| Crystal | Symmetry | Case | Theory | Remark | ΔH$_f$ [eV/atom] |
|---|---|---|---|---|---|
| Na$_4$TeO$_5$ | P$\bar{1}$, No. 2 | - | GGA-PBE | doubtful: it includes the strain energy of another functional's geometry | -1.36 |
| Co$_4$GdB | P6/mmm, No. 191 | - | PBE+U | - | -0.27 |
| PtHfS$_2$Se$_2$ | P3m1, No. 156 | - | r2SCAN+rVV10 | - | -1.09 |
| HfZrTi2O8 | Pmm2 | - | DFT-LDA | doubtful: it includes the strain energy of another functional's geometry | -3.54 |
| SnSb$_2$Se$_2$Te$_2$ | R$\bar{3}$m, No. 166 | - | r2SCAN meta-GGA | - | -0.10 |
| NbZr$_2$HfO$_8$ | Pmm2, No. 25 | - | SCAN | doubtful: it includes the strain energy of another functional's geometry | -3.49 |
| GaAlAsSb | Pm | - | SevenNet-0 (machine-learned potential) | - | -0.28 |
| MnAgP | P-62m | - | MACE-MPA-0 (machine-learned potential) | not the ground state | 0.11 |
| TaNbS5 | I4mm | - | r2SCAN meta-GGA | doubtful: it includes the strain energy of another functional's geometry | -0.62 |
| La2O2Te | I4/mmm | - | GGA-PBE | - | -3.04 |
| Ni$_2$SbVO$_6$ | R3, No. 146 | - | PBE+U | - | -1.82 |
| AlOsBa$_2$S$_6$ | Fm$\bar{3}$m, No. 225 | - | r2SCAN meta-GGA | - | -1.17 |
| GaInLi$_2$O$_4$ | P2/m, No. 10 | - | MACE-MPA-0 (machine-learned potential) | - | -1.94 |
| PbSi$_5$C$_6$ | P3m1, No. 156 | - | GGA-PBEsol | - | 0.16 |
| GaSbTe$_3$ | - | nanosheet | GGA-PBE | - | -0.12 |
| InBi$_2$SbS$_6$ | - | nanosheet | GGA-PBEsol | - | -0.38 |
| GaAuSTe | Fmmm, No. 69 | - | r2SCAN meta-GGA | - | 0.15 |
| ZrSSe | - | nanosheet | MS2 | - | -1.57 |
| Sn$_2$In$_4$Au$_3$ | P$\bar{3}$m1, No. 164 | P$\bar{3}$m1-ordered, unlike-pair fraction 33% | r2SCAN meta-GGA | - | -0.23 |
| Ga$_2$S$_2$Te | I4/mmm, No. 139 | - | GGA-PBE | - | -0.01 |
| Pd$_3$FeMn$_2$ | Pmmm, No. 47 | - | LAK | not the ground state; doubtful: it includes the strain energy of another functional's geometry | -0.23 |
| Zr$_2$HfCN$_2$ | P3m1, No. 156 | - | GGA-PBE | - | -1.53 |
| tungsten triselenide | P4/ncc, No. 130 | - | PBE+D3(BJ) | - | -0.02 |
| ZrHf$_5$C$_2$N$_4$ | P$\bar{3}$m1, No. 164 | - | r2SCAN meta-GGA | doubtful: it includes the strain energy of another functional's geometry | -1.65 |
| Cu$_2$FBr | Pmmn, No. 59 | - | GGA-PBE | - | -0.48 |
| niobium diarsenide | C2/m, No. 12 | - | r2SCAN meta-GGA | - | -0.62 |
| AuLiB$_2$Si$_2$ | P$\bar{3}$m1, No. 164 | - | GGA-PBEsol | - | 0.18 |
| TiSiC$_2$ | P6$_3$mc, No. 186 | - | GGA-PBE | - | -0.12 |
| GaAlS$_3$ | R32, No. 155 | - | DFT-LDA | - | -1.09 |
| NiZn2O3 | Cm | - | r2SCAN meta-GGA | not the ground state; doubtful: it includes the strain energy of another functional's geometry | -1.37 |
| MoTaN$_2$ | P$\bar{3}$m1, No. 164 | - | GGA-PBE | - | -0.68 |
| NbTaC | Pm, No. 6 | - | PET-OMat-S (machine-learned potential) | - | -0.57 |